Computed values

Mg2NF [I4_1/amd] / HSE12s / strong-absorption edge at α = 10 × 10⁴ cm⁻¹ 4.873 eV / reflectivity at 589 nm 8.337 % / 589 nm refractive index 1.812 / imaginary part of the refractive index at 589 nm 0.000 / 193 nm refractive index 2.100 / imaginary part of the refractive index at 193 nm 0.325
Cd3Mg3S4Te2 [Cm], neutral native magnesium interstitial (Mg_i), supercell size: 36 atoms / r2SCAN (remark: doubtful: a label or description may not fit the structure that was computed) / theoretical largest Eg near the Fermi energy 0.655 eV / theoretical electronic gap between occupied and empty levels 0.000 eV